Relaxed structures from a DFT study of AlH(iPr-amd) adsorbed on Al-terminated Ni2Al3(10-11)

They can include metastable forms and reference structures, such as a clean host or a free molecule. Learned potentials proposed many of the starting structures, and made any amorphous part.

A slab (Al97C8H18N2Ni48), relaxed in rev-vdW-DF2 with the first 80 atoms held:
173
Lattice="14.4624 0 0 -5.5086 13.3723 0 0 0 27.5" pbc="T T F"
Al 3.022 0.398 6
Al 11.372 2.069 6
Al 5.26 3.741 6
Al -0.852 5.412 6
Al 7.498 7.084 6
Al 1.386 8.755 6
Al 9.737 10.427 6
Al 3.625 12.099 6
Al 5.679 1.039 6.108
Al 8.526 1.554 6.054
Al -0.432 2.711 6.108
Al 2.414 3.226 6.054
Al 7.918 4.382 6.108
Al 10.764 4.897 6.054
Al 1.806 6.054 6.108
Al 4.652 6.569 6.054
Al 10.156 7.725 6.108
Al -1.46 8.24 6.054
Al 4.044 9.397 6.108
Al 6.891 9.912 6.054
Al -2.068 11.068 6.108
Al 0.779 11.583 6.054
Al 6.283 12.74 6.108
Al -5.333 13.255 6.054
Ni 1.365 1.507 7.418
Ni 9.716 3.178 7.418
Ni 3.604 4.85 7.418
Ni -2.508 6.521 7.418
Ni 5.842 8.193 7.418
Ni -0.27 9.864 7.418
Ni 8.081 11.536 7.418
Ni 1.969 13.207 7.418
Ni 10.133 0.478 7.528
Ni 4.022 2.149 7.528
Ni 12.372 3.821 7.528
Ni 6.26 5.492 7.528
Ni 0.148 7.164 7.528
Ni 8.498 8.835 7.528
Ni 2.386 10.507 7.528
Ni -3.725 12.178 7.528
Al 5.819 0.945 8.839
Al -0.292 2.617 8.839
Al 8.058 4.288 8.839
Al 1.946 5.96 8.839
Al 10.296 7.631 8.839
Al 4.184 9.303 8.839
Al -1.928 10.974 8.839
Al 6.423 12.646 8.839
Al 2.973 0.43 8.892
Al 8.477 1.587 8.946
Al 11.324 2.102 8.892
Al 2.365 3.258 8.946
Al 5.212 3.773 8.892
Al 10.716 4.929 8.946
Al -0.9 5.445 8.892
Al 4.604 6.601 8.946
Al 7.45 7.116 8.892
Al -1.508 8.273 8.946
Al 1.338 8.788 8.892
Al 6.843 9.944 8.946
Al 9.689 10.459 8.892
Al 0.73 11.616 8.946
Al 3.577 12.131 8.892
Al -5.381 13.287 8.946
Ni 10.275 0.383 10.257
Ni 4.163 2.054 10.257
Ni 12.514 3.726 10.257
Ni 6.402 5.397 10.257
Ni 0.29 7.069 10.257
Ni 8.64 8.74 10.257
Ni 2.529 10.412 10.257
Ni -3.583 12.083 10.257
Ni 12.932 1.025 10.366
Ni 6.82 2.696 10.366
Ni 0.708 4.368 10.366
Ni 9.058 6.04 10.366
Ni 2.946 7.711 10.366
Ni -3.166 9.383 10.366
Ni 5.185 11.054 10.366
Ni -0.927 12.726 10.366
Al 2.493 3.179 11.647
Al 6.978 9.868 11.632
Al 0.858 11.556 11.642
Al -5.258 13.191 11.636
Al 8.622 1.488 11.685
Al -0.308 2.625 11.699
Al 10.82 4.829 11.65
Al 1.899 5.99 11.72
Al 4.729 6.514 11.651
Al 10.274 7.625 11.715
Al -1.377 8.186 11.661
Al 4.17 9.318 11.699
Al -1.942 11.005 11.728
Al 3.534 12.147 11.747
Al 6.383 12.672 11.744
Al 2.92 0.449 11.765
Al 5.763 0.984 11.777
Al 11.296 2.132 11.758
Al 5.163 3.805 11.753
Al 7.997 4.328 11.783
Al -0.955 5.464 11.776
Al 7.413 7.16 11.762
Al 1.298 8.832 11.773
Al 9.664 10.474 11.791
Ni 13.131 0.89 13.196
Ni 6.993 2.581 13.152
Ni 0.862 4.261 13.192
Ni 3.5 4.928 13.208
Ni 3.092 7.621 13.172
Ni -3.004 9.273 13.194
Ni 5.395 10.915 13.198
Ni 1.917 13.266 13.249
Ni 1.282 1.587 13.271
Ni 9.639 3.193 13.26
Ni 9.228 5.856 13.295
Ni -2.609 6.577 13.299
Ni 5.737 8.241 13.267
Ni -0.359 9.931 13.293
Ni 8.025 11.573 13.283
Ni -0.697 12.632 13.293
Al 3.138 0.521 14.442
Al 11.326 1.935 14.437
Al -0.57 2.789 14.436
Al 5.263 3.792 14.398
Al 11.112 4.622 14.391
Al 7.392 6.88 14.432
Al 9.99 7.792 14.433
Al 3.92 9.492 14.438
Al 7.229 9.637 14.388
Al 1.165 11.364 14.373
Al 3.731 12.181 14.413
Al -4.988 13.07 14.402
Al 2.652 3.122 14.46
Al -0.802 5.464 14.488
Al 1.803 6.059 14.516
Al 4.784 6.441 14.483
Al -1.263 8.107 14.462
Al 1.358 8.69 14.488
Al 9.774 10.423 14.523
Al -2.155 11.166 14.469
Al 6.314 12.717 14.53
Al 8.657 1.447 14.608
Al 5.846 1.058 14.736
Al 8.002 4.185 14.774
C 7.976 1.866 16.515
N 6.486 1.425 16.616
H 9.471 5.751 16.646
N 7.916 3.417 16.659
Al 5.952 3.326 16.785
H 0.208 12.018 16.776
H 8.998 0.109 17.236
H 3.979 0.352 17.175
H 1.912 12.24 17.271
H 9.932 1.577 17.375
C 8.916 1.174 17.496
H 7.925 6.041 17.486
C 8.899 5.527 17.559
C 0.871 12.434 17.558
H 9.723 3.573 17.747
C 6.07 0.547 17.761
C 8.718 4.028 17.774
C 4.573 0.702 18.036
H 5.273 3.809 18.151
H 4.293 1.742 18.253
H 9.445 5.963 18.41
H 0.663 11.871 18.481
H 8.653 1.241 18.563
H 6.609 0.895 18.66
H 4.289 0.087 18.904
C 8.115 3.818 19.171
H 7.759 2.795 19.344
H 7.261 4.492 19.329
H 8.875 4.043 19.935

A slab (Al97C8H18N2Ni48), relaxed in rev-vdW-DF2 with the first 80 atoms held:
173
Lattice="14.4624 0 0 -5.5086 13.3723 0 0 0 27.5" pbc="T T F"
Al 3.022 0.398 6
Al 11.372 2.069 6
Al 5.26 3.741 6
Al -0.852 5.412 6
Al 7.498 7.084 6
Al 1.386 8.755 6
Al 9.737 10.427 6
Al 3.625 12.099 6
Al 5.679 1.039 6.108
Al 8.526 1.554 6.054
Al -0.432 2.711 6.108
Al 2.414 3.226 6.054
Al 7.918 4.382 6.108
Al 10.764 4.897 6.054
Al 1.806 6.054 6.108
Al 4.652 6.569 6.054
Al 10.156 7.725 6.108
Al -1.46 8.24 6.054
Al 4.044 9.397 6.108
Al 6.891 9.912 6.054
Al -2.068 11.068 6.108
Al 0.779 11.583 6.054
Al 6.283 12.74 6.108
Al -5.333 13.255 6.054
Ni 1.365 1.507 7.418
Ni 9.716 3.178 7.418
Ni 3.604 4.85 7.418
Ni -2.508 6.521 7.418
Ni 5.842 8.193 7.418
Ni -0.27 9.864 7.418
Ni 8.081 11.536 7.418
Ni 1.969 13.207 7.418
Ni 10.133 0.478 7.528
Ni 4.022 2.149 7.528
Ni 12.372 3.821 7.528
Ni 6.26 5.492 7.528
Ni 0.148 7.164 7.528
Ni 8.498 8.835 7.528
Ni 2.386 10.507 7.528
Ni -3.725 12.178 7.528
Al 5.819 0.945 8.839
Al -0.292 2.617 8.839
Al 8.058 4.288 8.839
Al 1.946 5.96 8.839
Al 10.296 7.631 8.839
Al 4.184 9.303 8.839
Al -1.928 10.974 8.839
Al 6.423 12.646 8.839
Al 2.973 0.43 8.892
Al 8.477 1.587 8.946
Al 11.324 2.102 8.892
Al 2.365 3.258 8.946
Al 5.212 3.773 8.892
Al 10.716 4.929 8.946
Al -0.9 5.445 8.892
Al 4.604 6.601 8.946
Al 7.45 7.116 8.892
Al -1.508 8.273 8.946
Al 1.338 8.788 8.892
Al 6.843 9.944 8.946
Al 9.689 10.459 8.892
Al 0.73 11.616 8.946
Al 3.577 12.131 8.892
Al -5.381 13.287 8.946
Ni 10.275 0.383 10.257
Ni 4.163 2.054 10.257
Ni 12.514 3.726 10.257
Ni 6.402 5.397 10.257
Ni 0.29 7.069 10.257
Ni 8.64 8.74 10.257
Ni 2.529 10.412 10.257
Ni -3.583 12.083 10.257
Ni 12.932 1.025 10.366
Ni 6.82 2.696 10.366
Ni 0.708 4.368 10.366
Ni 9.058 6.04 10.366
Ni 2.946 7.711 10.366
Ni -3.166 9.383 10.366
Ni 5.185 11.054 10.366
Ni -0.927 12.726 10.366
Al 2.491 3.173 11.647
Al 10.841 4.848 11.637
Al 4.73 6.517 11.647
Al -1.359 8.173 11.643
Al 0.853 11.531 11.637
Al 5.792 0.96 11.706
Al 8.607 1.5 11.665
Al -0.298 2.608 11.701
Al 8.034 4.308 11.706
Al 1.909 5.984 11.742
Al 10.26 7.646 11.719
Al 4.191 9.311 11.701
Al 6.997 9.866 11.705
Al 9.639 10.492 11.737
Al -1.955 11.003 11.719
Al -5.251 13.174 11.705
Al 2.927 0.469 11.769
Al 11.282 2.145 11.757
Al 5.177 3.796 11.786
Al -0.933 5.452 11.781
Al 7.396 7.144 11.769
Al 1.319 8.815 11.781
Al 3.521 12.153 11.757
Al 6.378 12.676 11.753
Ni -2.974 9.254 13.115
Ni 13.074 0.9 13.214
Ni 6.967 2.598 13.202
Ni 0.893 4.24 13.217
Ni 9.253 5.925 13.21
Ni 3.135 7.588 13.216
Ni 5.354 10.97 13.213
Ni 8.004 11.587 13.21
Ni -0.747 12.589 13.211
Ni 1.221 1.517 13.338
Ni 9.601 3.251 13.265
Ni 3.533 4.897 13.287
Ni -2.573 6.561 13.271
Ni 5.777 8.322 13.338
Ni -0.332 9.909 13.271
Ni 1.858 13.286 13.265
Al 2.907 0.235 14.442
Al 5.515 1.099 14.444
Al 11.287 1.967 14.429
Al -0.612 2.804 14.4
Al 2.711 2.969 14.399
Al 7.8 4.511 14.444
Al 11.1 4.657 14.399
Al 5.002 6.391 14.399
Al 7.605 7.252 14.442
Al 3.888 9.528 14.399
Al 9.785 10.393 14.383
Al 1.129 11.364 14.398
Al 3.687 12.217 14.428
Al 8.682 1.45 14.487
Al 5.27 3.734 14.517
Al -0.785 5.461 14.492
Al 1.802 6.056 14.522
Al 10.181 7.763 14.505
Al -1.268 8.111 14.456
Al 1.366 8.675 14.492
Al -2.095 11.031 14.505
Al 6.336 12.704 14.65
Al 7.017 9.954 14.744
Al -5.323 13.119 14.744
C 7.041 12.232 16.544
N 7.15 10.671 16.617
N 8.529 12.718 16.618
H 0.292 2.15 16.83
H 4.814 8.959 16.831
Al 9.109 10.839 16.79
H 2.066 0.494 17.143
H 7.01 7.93 17.134
H 13.063 1.87 17.314
H 4.445 10.634 17.317
H 11.624 0.542 17.526
H 5.134 12.465 17.523
C -0.356 1.696 17.603
C 4.996 9.73 17.604
C 6.165 12.823 17.637
C -0.004 0.215 17.771
C 6.501 9.954 17.77
C 1.504 0.102 18.007
C 7.167 8.595 18
H 8.248 8.682 18.181
H -3.684 12.44 18.191
H 9.648 10.473 18.256
H -0.165 2.242 18.54
H 4.561 9.348 18.541
H 6.669 10.56 18.677
H 6.485 12.604 18.671
H 8.446 13.207 18.676
H 1.786 0.703 18.885
H 6.717 8.108 18.877

A slab (Al97C8H18N2Ni48), relaxed in rev-vdW-DF2 with the first 80 atoms held:
173
Lattice="14.4624 0 0 -5.5086 13.3723 0 0 0 27.5" pbc="T T F"
Al 3.022 0.398 6
Al 11.372 2.069 6
Al 5.26 3.741 6
Al -0.852 5.412 6
Al 7.498 7.084 6
Al 1.386 8.755 6
Al 9.737 10.427 6
Al 3.625 12.099 6
Al 5.679 1.039 6.107
Al 8.526 1.554 6.054
Al -0.432 2.711 6.107
Al 2.414 3.226 6.054
Al 7.918 4.382 6.107
Al 10.764 4.897 6.054
Al 1.806 6.054 6.107
Al 4.652 6.569 6.054
Al 10.156 7.725 6.107
Al -1.46 8.24 6.054
Al 4.044 9.397 6.107
Al 6.891 9.912 6.054
Al -2.068 11.068 6.107
Al 0.779 11.583 6.054
Al 6.283 12.74 6.107
Al -5.333 13.255 6.054
Ni 1.365 1.507 7.418
Ni 9.716 3.178 7.418
Ni 3.604 4.85 7.418
Ni -2.508 6.521 7.418
Ni 5.842 8.193 7.418
Ni -0.27 9.864 7.418
Ni 8.081 11.536 7.418
Ni 1.969 13.207 7.418
Ni 10.133 0.478 7.528
Ni 4.022 2.149 7.528
Ni 12.372 3.821 7.528
Ni 6.26 5.492 7.528
Ni 0.148 7.164 7.528
Ni 8.498 8.835 7.528
Ni 2.386 10.507 7.528
Ni -3.725 12.178 7.528
Al 5.819 0.945 8.839
Al -0.292 2.617 8.839
Al 8.058 4.288 8.839
Al 1.946 5.96 8.839
Al 10.296 7.631 8.839
Al 4.184 9.303 8.839
Al -1.928 10.974 8.839
Al 6.423 12.646 8.839
Al 2.973 0.43 8.892
Al 8.477 1.587 8.946
Al 11.324 2.102 8.892
Al 2.365 3.258 8.946
Al 5.212 3.773 8.892
Al 10.716 4.929 8.946
Al -0.9 5.445 8.892
Al 4.604 6.601 8.946
Al 7.45 7.116 8.892
Al -1.508 8.273 8.946
Al 1.338 8.788 8.892
Al 6.843 9.944 8.946
Al 9.689 10.459 8.892
Al 0.73 11.616 8.946
Al 3.577 12.131 8.892
Al -5.381 13.287 8.946
Ni 10.275 0.383 10.257
Ni 4.163 2.054 10.257
Ni 12.514 3.726 10.257
Ni 6.402 5.397 10.257
Ni 0.29 7.069 10.257
Ni 8.64 8.74 10.257
Ni 2.529 10.412 10.257
Ni -3.583 12.083 10.257
Ni 12.932 1.025 10.366
Ni 6.82 2.696 10.366
Ni 0.708 4.368 10.366
Ni 9.058 6.04 10.366
Ni 2.946 7.711 10.366
Ni -3.166 9.383 10.366
Ni 5.185 11.054 10.366
Ni -0.927 12.726 10.366
Al 2.492 3.174 11.648
Al 10.851 4.846 11.642
Al 4.742 6.513 11.634
Al -1.38 8.189 11.643
Al 6.975 9.855 11.642
Al -5.251 13.199 11.645
Al 5.813 0.947 11.696
Al 8.6 1.487 11.651
Al -0.319 2.638 11.714
Al 8.035 4.309 11.715
Al 1.93 5.973 11.704
Al 10.274 7.645 11.72
Al 4.146 9.331 11.735
Al -1.955 10.991 11.716
Al 0.879 11.521 11.705
Al 6.392 12.663 11.723
Al 2.928 0.464 11.761
Al 11.286 2.125 11.778
Al 5.17 3.796 11.776
Al -0.927 5.47 11.794
Al 7.43 7.133 11.769
Al 1.283 8.808 11.755
Al 9.657 10.481 11.773
Al 3.54 12.157 11.818
Ni 13.102 0.905 13.195
Ni 6.98 2.6 13.163
Ni 0.885 4.265 13.215
Ni 9.254 5.908 13.209
Ni 3.147 7.606 13.183
Ni 5.804 8.223 13.233
Ni -2.991 9.256 13.185
Ni 5.354 10.92 13.212
Ni -0.788 12.626 13.189
Ni 1.263 1.575 13.276
Ni 9.629 3.225 13.276
Ni 3.51 4.909 13.269
Ni -2.571 6.584 13.292
Ni -0.347 9.959 13.281
Ni 8.012 11.585 13.258
Ni 1.847 13.233 13.322
Al 5.577 1.13 14.415
Al 8.709 1.402 14.442
Al 2.686 3.047 14.428
Al 11.073 4.682 14.412
Al 1.719 6.18 14.438
Al 4.92 6.39 14.413
Al -1.128 8.084 14.417
Al 1.506 8.915 14.408
Al 7.16 9.739 14.429
Al -5.093 13.083 14.436
Al 2.999 0.378 14.457
Al 11.34 1.987 14.491
Al -0.547 2.776 14.462
Al 5.278 3.755 14.495
Al 7.859 4.415 14.484
Al -0.817 5.423 14.527
Al 7.534 7.063 14.487
Al 10.106 7.764 14.48
Al 9.758 10.411 14.485
Al -2.15 11.095 14.477
Al 6.256 12.736 14.498
Al 4.178 9.314 14.584
Al 3.652 12.118 14.568
Al 0.78 11.548 14.719
H 4.132 9.38 16.312
Al 2.758 10.591 16.406
H 6.586 0.239 16.648
N 0.854 11.562 16.765
H 2.752 7.273 16.909
H -1.416 13.078 17.089
C 0.743 12.902 17.433
N 1.574 9.622 17.627
C 0.552 10.455 17.563
H -1.573 10.708 17.603
C -0.668 13.314 17.862
H 4.818 1.03 18.022
C 2.726 7.468 17.992
H 0.61 7.814 18.087
H -1.002 9.134 18.223
C -0.787 10.213 18.186
H 3.676 7.943 18.28
H 2.752 12.814 18.279
C 1.539 8.347 18.367
H 2.649 6.502 18.512
C 1.721 13.023 18.603
H -0.969 12.832 18.803
H 7.2 0.671 19.014
H -0.837 10.592 19.221
H 1.458 12.326 19.416
C 1.541 8.617 19.876
H 0.678 9.212 20.2
H 2.458 9.159 20.157
H 1.524 7.665 20.425

A slab (Al97C8H18N2Ni48), relaxed in rev-vdW-DF2 with the first 80 atoms held:
173
Lattice="14.4624 0 0 -5.5086 13.3723 0 0 0 27.5" pbc="T T F"
Al 3.022 0.398 6
Al 11.372 2.069 6
Al 5.26 3.741 6
Al -0.852 5.412 6
Al 7.498 7.084 6
Al 1.386 8.755 6
Al 9.737 10.427 6
Al 3.625 12.099 6
Al 5.679 1.039 6.107
Al 8.526 1.554 6.054
Al -0.432 2.711 6.107
Al 2.414 3.226 6.054
Al 7.918 4.382 6.107
Al 10.764 4.897 6.054
Al 1.806 6.054 6.107
Al 4.652 6.569 6.054
Al 10.156 7.725 6.107
Al -1.46 8.24 6.054
Al 4.044 9.397 6.107
Al 6.891 9.912 6.054
Al -2.068 11.068 6.107
Al 0.779 11.583 6.054
Al 6.283 12.74 6.107
Al -5.333 13.255 6.054
Ni 1.365 1.507 7.418
Ni 9.716 3.178 7.418
Ni 3.604 4.85 7.418
Ni -2.508 6.521 7.418
Ni 5.842 8.193 7.418
Ni -0.27 9.864 7.418
Ni 8.081 11.536 7.418
Ni 1.969 13.207 7.418
Ni 10.133 0.478 7.528
Ni 4.022 2.149 7.528
Ni 12.372 3.821 7.528
Ni 6.26 5.492 7.528
Ni 0.148 7.164 7.528
Ni 8.498 8.835 7.528
Ni 2.386 10.507 7.528
Ni -3.725 12.178 7.528
Al 5.819 0.945 8.839
Al -0.292 2.617 8.839
Al 8.058 4.288 8.839
Al 1.946 5.96 8.839
Al 10.296 7.631 8.839
Al 4.184 9.303 8.839
Al -1.928 10.974 8.839
Al 6.423 12.646 8.839
Al 2.973 0.43 8.892
Al 8.477 1.587 8.946
Al 11.324 2.102 8.892
Al 2.365 3.258 8.946
Al 5.212 3.773 8.892
Al 10.716 4.929 8.946
Al -0.9 5.445 8.892
Al 4.604 6.601 8.946
Al 7.45 7.116 8.892
Al -1.508 8.273 8.946
Al 1.338 8.788 8.892
Al 6.843 9.944 8.946
Al 9.689 10.459 8.892
Al 0.73 11.616 8.946
Al 3.577 12.131 8.892
Al -5.381 13.287 8.946
Ni 10.275 0.383 10.257
Ni 4.163 2.054 10.257
Ni 12.514 3.726 10.257
Ni 6.402 5.397 10.257
Ni 0.29 7.069 10.257
Ni 8.64 8.74 10.257
Ni 2.529 10.412 10.257
Ni -3.583 12.083 10.257
Ni 12.932 1.025 10.366
Ni 6.82 2.696 10.366
Ni 0.708 4.368 10.366
Ni 9.058 6.04 10.366
Ni 2.946 7.711 10.366
Ni -3.166 9.383 10.366
Ni 5.185 11.054 10.366
Ni -0.927 12.726 10.366
Al 8.608 1.498 11.646
Al 2.501 3.178 11.648
Al 10.841 4.851 11.639
Al 4.728 6.505 11.646
Al 0.852 11.529 11.642
Al -5.252 13.2 11.649
Al 5.79 0.967 11.724
Al -0.313 2.632 11.71
Al 8.027 4.307 11.723
Al 10.263 7.654 11.726
Al -1.366 8.178 11.682
Al 4.166 9.312 11.706
Al 6.974 9.857 11.65
Al -1.96 10.997 11.724
Al 6.394 12.665 11.72
Al 2.935 0.459 11.777
Al 11.29 2.128 11.784
Al 5.182 3.793 11.776
Al -0.951 5.461 11.764
Al 1.872 6.011 11.783
Al 7.409 7.14 11.779
Al 1.306 8.831 11.764
Al 9.651 10.485 11.775
Al 3.539 12.151 11.784
Ni 13.108 0.91 13.203
Ni 6.999 2.575 13.199
Ni 0.891 4.26 13.172
Ni 9.222 5.92 13.197
Ni 3.121 7.577 13.184
Ni -2.996 9.27 13.209
Ni 5.357 10.935 13.2
Ni -0.755 12.62 13.194
Ni 1.28 1.564 13.28
Ni 9.634 3.24 13.282
Ni 3.535 4.892 13.269
Ni -2.586 6.607 13.266
Ni 5.756 8.25 13.281
Ni -0.379 9.906 13.262
Ni 7.995 11.593 13.277
Ni 1.881 13.255 13.283
Al 8.794 1.374 14.431
Al -0.512 2.799 14.45
Al 11.072 4.729 14.393
Al -0.783 5.47 14.445
Al 4.907 6.397 14.444
Al 1.352 8.66 14.438
Al 3.925 9.444 14.438
Al 7.143 9.741 14.441
Al 1.048 11.357 14.403
Al -5.074 13.082 14.439
Al 3.04 0.392 14.488
Al 5.624 1.074 14.491
Al 11.395 2.067 14.498
Al 2.647 3.065 14.456
Al 5.276 3.717 14.492
Al 7.852 4.425 14.486
Al 7.517 7.078 14.492
Al 10.108 7.745 14.506
Al 9.751 10.414 14.486
Al -2.107 11.11 14.502
Al 3.637 12.081 14.498
Al 6.213 12.787 14.481
Al -1.339 8.164 14.641
Al 1.872 5.999 14.679
H -1.2 8.101 16.36
Al 0.268 7.037 16.566
H 11.826 5.26 16.982
H 3.482 8.333 17.066
H 1.695 10.249 17.174
H -0.655 3.587 17.346
C 11.76 5.357 18.08
N -0.399 6.158 18.204
N 1.061 7.804 18.183
C 3.465 8.317 18.169
H 11.371 6.361 18.307
C 1.723 10.159 18.271
C -0.782 3.74 18.431
H 11.046 4.605 18.446
H 3.719 7.296 18.493
H 4.24 9.008 18.535
H 2.475 10.869 18.649
C -1.32 5.148 18.702
C 2.076 8.726 18.674
H 0.736 10.444 18.665
H 12.984 2.973 18.803
H 0.196 3.593 18.913
C 0.406 6.922 18.948
H -1.432 5.27 19.794
H 2.091 8.682 19.777
C 0.589 6.813 20.434
H 1.649 6.64 20.67
H 0.005 5.992 20.86
H 0.29 7.75 20.928
